Calculated properties

Sr₃Ag₂Mg₂P₄ (No. 164) by SCAN0 => calculated lowest direct band-gap energy E_dir 2.288 eV